DFT results

the aqueous cleavage of the Si-O bond of Si(OH)3-OHf(OH)3 (a cluster model of a silicate of Hf) by H3PO4, 3 further explicit waters, etchant at 1 mol/L, associative path by PBE0-D3(BJ)/SMD//B3LYP-D4 (remark: this method missed its lab check; includes the metal's uptake of water; the metal may hold too few waters; forms with a further bridge, which can be much lower, were left out) → TS4 Gibbs energy ΔG referenced to the separate reactants at 25 °C (Si–O bond rupture) 16.6 kJ mol⁻¹
H3O⁺-assisted hydrolytic cleavage of the Ge–O linkage of GeF3-OSiH3 (a molecular model of SiGe oxide) in water, 3 further explicit waters, etchant at 1 mol/L, associative path by LC-ωPBE-D3(BJ)/SMD//B3LYP-D4 (remark: this method missed its lab check; in ωB97M-V/SMD it lies below a neighboring minimum, so is no barrier from that side) → TS4 Gibbs energy ΔG referenced to the separate reactants at 25 °C (transfer of hydrogen) 1.4 kJ mol⁻¹
H3PO4-mediated Si–N bond breaking with H3O⁺ participation in the Si(NH2)2(OH)-N(SiH3)2 cluster model of SiN_x in aqueous media, 3 further explicit waters, etchant at 1 mol/L, its parts already together, associative path by ωB97M-V/SMD//B3LYP-D4 (remark: this method missed its lab check) → TS4 Gibbs energy ΔG referenced to the separate reactants at 25 °C (transfer of hydrogen) -29.9 kJ mol⁻¹, ΔG for forming the fourth intermediate, an adduct, from the isolated reactants at 25 °C -71.7 kJ mol⁻¹, relative Gibbs energy of transition state 5 (Si–N scission, 25 °C, separated reactants = 0) -54.1 kJ mol⁻¹, Gibbs energy ΔG of the post-reactive complex relative to the reactants at infinite separation (25 °C) -111.9 kJ mol⁻¹
the aqueous cleavage of the Ge-N bond of GeF3-NH2 (a cluster model of the oxidised surface of a nitride of Ge) by HF, 3 further explicit waters, etchant at 1 mol/L, associative path by ωB97M-V/SMD//B3LYP-D4 (remark: this method missed its lab check) → Gibbs energy of TS4 with respect to the separated reactants at 25 °C, step with Ge-N bond scission and 3 H transfers -7.6 kJ mol⁻¹, Gibbs energy ΔG of the post-reactive complex relative to the reactants at infinite separation (25 °C) -99.2 kJ mol⁻¹
the aqueous cleavage of the Ti-N bond of Ti(OH)3-NHTi(OH)3 (a cluster model of the oxidised surface of a nitride of Ti) by H2O2 (keeping its O-O bond), 3 further explicit waters, etchant at 1 mol/L, a path on which the metal first binds the new group by LC-ωPBE-D3(BJ)/SMD//B3LYP-D4 (remark: this method missed its lab check; includes the metal's uptake of water; the metal may hold too few waters; forms with a further bridge, which can be much lower, were left out) → relative Gibbs free energy of transition state 4 at 25 °C (Ti–N bond cleavage and H transfer, separated reactants = 0) -20.9 kJ mol⁻¹, Gibbs energy ΔG of the post-reactive complex relative to the reactants at infinite separation (25 °C) -109.6 kJ mol⁻¹
reaction in which H2O2 in water oxidizes the aluminum–phosphorus bond of the AlP model cluster Al(OH)2(H2O)-PH2, 3 further explicit waters, etchant at 1 mol/L, multistep oxidation by ωB97M-V/SMD//B3LYP-D4 (remark: this method missed its lab check; probably too high, as this functional overestimates saddles with a long O-O bond; includes the metal's uptake of water; the metal may hold too few waters) → Gibbs energy of the fourth transition state relative to the separated reactants (P-O forms, Al-P breaks, O-O breaks and H transfer, 25 °C) 30.6 kJ/mol
Si-N cleavage reaction in the SiN_x wet etch by aqueous HF (model cluster SiF3-N(SiH3)2), 4 further explicit waters, etchant at 1 mol/L, associative path by r2SCAN-D4/SMD//B3LYP-D4 (remark: this method missed its lab check) → TS4 Gibbs energy ΔG referenced to the separate reactants at 25 °C (Si–N bond rupture) -22.9 kJ mol⁻¹, Gibbs energy ΔG of the post-reactive complex relative to the reactants at infinite separation (25 °C) -29.8 kJ mol⁻¹
the aqueous cleavage of the Si-O bond of Si(OH)3-OSi(OH)3 (a cluster model of SiO2) by HF, 1 further explicit water, etchant at 1 mol/L, associative path by LC-ωPBE-D3(BJ)/SMD//B3LYP-D4 (remark: this method missed its lab check; in ωB97M-V/SMD it lies below a neighboring minimum, so is no barrier from that side) → TS4 Gibbs energy ΔG referenced to the separate reactants at 25 °C (Si–O bond rupture) 38.4 kJ mol⁻¹
HF-mediated Si–O bond scission in the SiO2 model cluster Si(OH)F2-OSiH3 in water, 1 further explicit water, etchant at 1 mol/L, associative path by ωB97M-V/C-PCM//B3LYP-D4 (remark: this method missed its lab check; a structure keeps a stray imaginary mode) → TS4 Gibbs energy ΔG referenced to the separate reactants at 25 °C (Si–O bond rupture) 29.6 kJ mol⁻¹
hydrolytic Si–N scission mediated by aqueous H3PO4 in a Si(NH2)3-N(SiH3)2 cluster representing silicon nitride, 3 further explicit waters, etchant at 1 mol/L, associative path by PBE0-D3(BJ)/SMD//B3LYP-D4 (remark: this method missed its lab check) → ΔG‡ of TS4 measured from the separated reactants (Si–O bond-forming step, 25 °C) -12.5 kJ mol⁻¹, ΔG for forming the fourth intermediate, an adduct, from the isolated reactants at 25 °C -48.1 kJ mol⁻¹, ΔG of the fifth intermediate (adduct) vs. separated reactants at 25 °C -81.0 kJ mol⁻¹, ΔG(TS6) vs. separated reactants, H transfer, T = 25 °C -48.6 kJ mol⁻¹, G_rel of intermediate 6 (adduct, 25 °C, zero at isolated reactants) -51.2 kJ mol⁻¹, G(TS7) − G(separated reactants), Si–N breaks, 25 °C -19.4 kJ mol⁻¹
the aqueous cleavage of the Si-O bond of SiF3-OGa(OH)2(H2O) (a cluster model of a silicate of Ga) by acid hydrolysis with H3O⁺, 3 further explicit waters, etchant at 1 mol/L, associative path by LC-ωPBE-D3(BJ)/SMD//B3LYP-D4 (remark: this method missed its lab check; includes the metal's uptake of water; the metal may hold too few waters; forms with a further bridge, which can be much lower, were left out) → relative Gibbs free energy of transition state 4 at 25 °C (Si–O bond cleavage and H transfer, separated reactants = 0) 30.0 kJ mol⁻¹, Gibbs energy ΔG of the post-reactive complex relative to the reactants at infinite separation (25 °C) -4.8 kJ mol⁻¹